Simulation summary

With rev-vdW-DF2, we obtain for CH3CH2CH3(ads) on the mixed Mo–Si termination of tetragonal MoSi2(110) a zero-point energy change on adsorption of -0.01 eV, a net Bader charge on the adsorbate of -0.01 e, a work function change on adsorption (one adsorbate per 1.25 nm²) of -0.34 eV and a highest harmonic wavenumber of the adsorbate of 3006 cm-1.
With rev-vdW-DF2, we obtain for atomic chlorine adsorbed on Si-terminated Mo3Si(110) a zero-point energy change on adsorption of 0.03 eV, a net Bader charge on the adsorbate of -0.67 e, a work function change on adsorption (one adsorbate per 1.35 nm²) of 0.14 eV and a highest harmonic wavenumber of the adsorbate of 233 cm-1.
With rev-vdW-DF2, we obtain for adsorbed CH3CCH on Si-terminated NbSi2(10-12) a zero-point energy change on adsorption of 0.07 eV, a net Bader charge on the adsorbate of -1.56 e, a work function change on adsorption (one adsorbate per 1.53 nm²) of -0.32 eV and a highest harmonic wavenumber of the adsorbate of 2995 cm-1.
Calculations on Si-terminated CoSi2(111) slab with adsorbed cyclo[C(CHCH3)CHCHCHCH] with rev-vdW-DF2 yield a zero-point energy change on adsorption of 0.03 eV, a net Bader charge on the adsorbate of -0.96 e, a work function change on adsorption (one adsorbate per 1.12 nm²) of -0.85 eV and a highest harmonic wavenumber of the adsorbate of 3130 cm-1.
Calculations on CH3CHNCH3 adsorbed on Al/Ir-terminated IrAl(110) with rev-vdW-DF2 yield a zero-point energy change on adsorption of 0.06 eV, a net Bader charge on the adsorbate of -0.75 e, a work function change on adsorption (one adsorbate per 1.02 nm²) of -0.61 eV and a highest harmonic wavenumber of the adsorbate of 3016 cm-1.
Calculations on CH2NH adsorbed on Al-terminated Al3Ta(110) with rev-vdW-DF2 yield a zero-point energy change on adsorption of 0.07 eV, a net Bader charge on the adsorbate of -1.43 e, a work function change on adsorption (one adsorbate per 1.4 nm²) of -0.23 eV and a highest harmonic wavenumber of the adsorbate of 3279 cm-1.
Calculations on SiF2 adsorbed on Si-terminated C49-TiSi2(021) (axes a < c < b) with rev-vdW-DF2 yield a zero-point energy change on adsorption of 0.06 eV, a net Bader charge on the adsorbate of -0.11 e, a work function change on adsorption (one adsorbate per 1.36 nm²) of 0.21 eV and a highest harmonic wavenumber of the adsorbate of 838 cm-1.
With rev-vdW-DF2, we obtain for PH3 adsorbed on Ir(111) (remark: some starts fell apart, so it may be short-lived) a zero-point energy change on adsorption of 0.11 eV, a net Bader charge on the adsorbate of 0.35 e, a work function change on adsorption (one adsorbate per 1.03 nm²) of -0.84 eV and a highest harmonic wavenumber of the adsorbate of 2355 cm-1.
Calculations on CH3CH2CH2CH3 adsorbed on Co(0001) with rev-vdW-DF2 yield a zero-point energy change on adsorption of -0.02 eV, a net Bader charge on the adsorbate of -0.05 e, a work function change on adsorption (one adsorbate per 0.85 nm²) of -0.50 eV and a highest harmonic wavenumber of the adsorbate of 3000 cm-1.
Calculations on AlHF2 adsorbed on the Al/Ni termination of NiAl(110) with rev-vdW-DF2 yield a zero-point energy change on adsorption of 0.03 eV, a net Bader charge on the adsorbate of -0.08 e, a work function change on adsorption (one adsorbate per 0.94 nm²) of 0.53 eV and a highest harmonic wavenumber of the adsorbate of 1627 cm-1.
With rev-vdW-DF2, we obtain for C2H6 adsorbed on Al/Rh-terminated RhAl(110) a zero-point energy change on adsorption of -0.01 eV, a net Bader charge on the adsorbate of -0.02 e, a work function change on adsorption (one adsorbate per 1.01 nm²) of -0.28 eV and a highest harmonic wavenumber of the adsorbate of 3013 cm-1.
With rev-vdW-DF2, we obtain for BHCl2_ads on molybdenum (110) a zero-point energy change on adsorption of 0 eV, a net Bader charge on the adsorbate of -0.82 e, a work function change on adsorption (one adsorbate per 1.12 nm²) of -0.17 eV and a highest harmonic wavenumber of the adsorbate of 1939 cm-1.
With rev-vdW-DF2, we obtain for cyclo[CH(SiCl3)CHCHCHCH] adsorbed on Ru/Si-terminated CsCl-type RuSi(110) a zero-point energy change on adsorption of 0.03 eV, a net Bader charge on the adsorbate of -0.26 e, a work function change on adsorption (one adsorbate per 0.97 nm²) of -0.32 eV and a highest harmonic wavenumber of the adsorbate of 3103 cm-1.
With rev-vdW-DF2, we obtain for Al(N(CH3)2)2(C5H5) adsorbed on the mixed Al–Co termination of CoAl(110) (remark: the program warned about an electronic state) a zero-point energy change on adsorption of 0 eV, a net Bader charge on the adsorbate of -0.68 e, a work function change on adsorption (one adsorbate per 1.6 nm²) of -0.81 eV and a highest harmonic wavenumber of the adsorbate of 3082 cm-1.
Calculations on cyclo[CH2CH2CH2CH2CHCH] adsorbed on Al-terminated γ-TiAl(110) with rev-vdW-DF2 yield a zero-point energy change on adsorption of 0.01 eV, a net Bader charge on the adsorbate of -0.08 e, a work function change on adsorption (one adsorbate per 1.37 nm²) of -0.45 eV and a highest harmonic wavenumber of the adsorbate of 3045 cm-1.
Calculations on HI_ads on tungsten (110) with rev-vdW-DF2 yield a zero-point energy change on adsorption of 0.02 eV, a net Bader charge on the adsorbate of -0.06 e, a work function change on adsorption (one adsorbate per 1.14 nm²) of -0.52 eV and a highest harmonic wavenumber of the adsorbate of 1570 cm-1.
With rev-vdW-DF2, we obtain for SiH3I adsorbed on Ni/Si-terminated NiSi(111) a zero-point energy change on adsorption of 0.02 eV, a net Bader charge on the adsorbate of 0.10 e, a work function change on adsorption (one adsorbate per 1.16 nm²) of -0.66 eV and a highest harmonic wavenumber of the adsorbate of 2207 cm-1.
Calculations on SiCl2 adsorbed on Si-terminated ZrSi2(021) (axes c < a < b) with rev-vdW-DF2 yield a zero-point energy change on adsorption of 0.04 eV, a net Bader charge on the adsorbate of -0.26 e, a work function change on adsorption (one adsorbate per 0.92 nm²) of 0.22 eV and a highest harmonic wavenumber of the adsorbate of 491 cm-1.
With rev-vdW-DF2, we obtain for CH2CHCCH_ads on ruthenium (10-15) a zero-point energy change on adsorption of 0 eV, a net Bader charge on the adsorbate of -0.76 e, a work function change on adsorption (one adsorbate per 1.35 nm²) of -0.30 eV and a highest harmonic wavenumber of the adsorbate of 3011 cm-1.
Calculations on adsorbed SiCl3OCH3 on Si-terminated TaSi2(10-12) with rev-vdW-DF2 yield a zero-point energy change on adsorption of 0.02 eV, a net Bader charge on the adsorbate of -0.05 e, a work function change on adsorption (one adsorbate per 1.53 nm²) of -0.12 eV and a highest harmonic wavenumber of the adsorbate of 3028 cm-1.
Calculations on PF3 adsorbed on the Co/Si termination of CoSi(100) with rev-vdW-DF2 yield a zero-point energy change on adsorption of 0.05 eV, a net Bader charge on the adsorbate of -0.08 e, a work function change on adsorption (one adsorbate per 1.17 nm²) of 0.27 eV and a highest harmonic wavenumber of the adsorbate of 813 cm-1.
With rev-vdW-DF2, we obtain for AlCpCl2 adsorbed on Al/Sc-terminated Al3Sc(111) (remark: some starts fell apart, so it may be short-lived) a zero-point energy change on adsorption of -0.04 eV, a net Bader charge on the adsorbate of -1.06 e, a work function change on adsorption (one adsorbate per 1.16 nm²) of -0.03 eV and a highest harmonic wavenumber of the adsorbate of 3131 cm-1.
Calculations on CH2CCH2 adspecies on the Al termination of CuAl2(001) (theta phase) with rev-vdW-DF2 yield a zero-point energy change on adsorption of 0.07 eV, a net Bader charge on the adsorbate of -1.60 e, a work function change on adsorption (one adsorbate per 1.46 nm²) of -0.14 eV and a highest harmonic wavenumber of the adsorbate of 3035 cm-1.
Calculations on Hdmap adsorbed on Cu(111) (Hdmap: 1-dimethylamino-2-propanol) with rev-vdW-DF2 yield a zero-point energy change on adsorption of 0 eV, a net Bader charge on the adsorbate of 0.04 e, a work function change on adsorption (one adsorbate per 0.9 nm²) of -0.93 eV and a highest harmonic wavenumber of the adsorbate of 3653 cm-1.
Calculations on Ti(N(CH3)2)3Cp adsorbed on Al-terminated Al3Ti(110) with rev-vdW-DF2 yield a zero-point energy change on adsorption of 0.08 eV, a net Bader charge on the adsorbate of -0.24 e, a work function change on adsorption (one adsorbate per 1.87 nm²) of -1.08 eV and a highest harmonic wavenumber of the adsorbate of 3153 cm-1.
With rev-vdW-DF2, we obtain for BH2F adsorbed on Rh(111) (remark: some starts fell apart, so it may be short-lived) a zero-point energy change on adsorption of 0.02 eV, a net Bader charge on the adsorbate of -0.02 e, a work function change on adsorption (one adsorbate per 1.01 nm²) of -0.27 eV and a highest harmonic wavenumber of the adsorbate of 2613 cm-1.
Calculations on adsorbed SiH2F2 on Si-terminated NiSi2(111) with rev-vdW-DF2 yield a zero-point energy change on adsorption of 0.02 eV, a net Bader charge on the adsorbate of -0.05 e, a work function change on adsorption (one adsorbate per 1.15 nm²) of 0.30 eV and a highest harmonic wavenumber of the adsorbate of 2215 cm-1.
With rev-vdW-DF2, we obtain for SiH2I2 adsorbed on Si-terminated MnP-type RhSi(011) (axes b < a < c) (remark: some starts fell apart, so it may be short-lived) a zero-point energy change on adsorption of -0.02 eV, a net Bader charge on the adsorbate of 0.09 e, a work function change on adsorption (one adsorbate per 1.58 nm²) of -0.40 eV and a highest harmonic wavenumber of the adsorbate of 2161 cm-1.
Calculations on EtCpH adsorbed on the Ni(111) surface (EtCpH: 1-ethylcyclopentadiene) with rev-vdW-DF2 yield a zero-point energy change on adsorption of -0.04 eV, a net Bader charge on the adsorbate of -0.27 e, a work function change on adsorption (one adsorbate per 0.85 nm²) of -1.17 eV and a highest harmonic wavenumber of the adsorbate of 3057 cm-1.
Calculations on CH3 adsorbed on N/Ti-terminated TiN(100) with rev-vdW-DF2 yield a zero-point energy change on adsorption of 0.11 eV, a net Bader charge on the adsorbate of -0.53 e, a work function change on adsorption (one adsorbate per 1.07 nm²) of 0.49 eV and a highest harmonic wavenumber of the adsorbate of 2974 cm-1.
With rev-vdW-DF2, we obtain for CO2 adsorbed on Si-terminated PtSi(011) (axes b < a < c) a zero-point energy change on adsorption of -0.01 eV, a net Bader charge on the adsorbate of -1.40 e, a work function change on adsorption (one adsorbate per 1.58 nm²) of 0.43 eV and a highest harmonic wavenumber of the adsorbate of 1737 cm-1.
With rev-vdW-DF2, we obtain for WO2I2/t-WSi2(112) (Si-terminated) (remark: the surface itself rearranges; some starts fell apart, so it may be short-lived) a zero-point energy change on adsorption of 0.02 eV, a net Bader charge on the adsorbate of -1.93 e, a work function change on adsorption (one adsorbate per 1.24 nm²) of 0.44 eV and a highest harmonic wavenumber of the adsorbate of 657 cm-1.